* SrLaGaO4 [Imm2, no. 44], neutral vacancy on the Sr sublattice, 35-atom supercell at -1.5% (100) epitaxial strain: WC net spin moment of the cell 2 μB, largest spin moment on one atom 0.525 μB
* Mg2Cd2Se3Te [P3m1, no. 156], neutral vacancy on the Mg sublattice (next to 4 Se), supercell of 32 atoms: r²SCAN+D4 (remark: doubtful: the moment doesn't fit the electron count, so bands are partly filled on this k-mesh) net spin moment of the cell 1.591 μB, largest spin moment on one atom 0.240 μB
* MgSiAs2O8 [Amm2, no. 38], neutral vacancy on the As sublattice (site 1 of 2), supercell of 24 atoms: r²SCAN+D3(BJ) net spin moment of the cell 3 μB, largest spin moment on one atom 0.805 μB
* Cd6Se5Te [P3m1, no. 156], substitutional Ga on the Cd site (site 3 of 6), 1-in-18 replacement: DFT (LDA) (remark: doubtful: the moment doesn't fit the electron count, so bands are partly filled on this k-mesh) net spin moment of the cell 0.537 μB, largest spin moment on one atom 0.149 μB
* Cs2ClBr [P4/mmm, no. 123], neutral native Cl interstitial, 32-atom supercell at +1.2% (001) epitaxial strain: DFT-PBEsol net spin moment of the cell 1 μB, largest spin moment on one atom 0.352 μB
* Ag4BrI3 [P3m1, no. 156], substitutional Te on the I site (site 1 of 3), 1-in-12 replacement: WC (remark: doubtful: the moment doesn't fit the electron count, so bands are partly filled on this k-mesh) net spin moment of the cell 0.547 μB, largest spin moment on one atom 0.177 μB
* FeIn2S4 [I41/amd, no. 141], substitutional Cl on the S site, 1-in-16 replacement: DFT-HSE06 net spin moment of the cell 15.16 μB, largest spin moment on one atom 3.330 μB
* α-Al2O3 [R-3c], N substituting for O, 1 in 24: PBE+D3(BJ) net spin moment of the cell 1 μB, largest spin moment on one atom 0.884 μB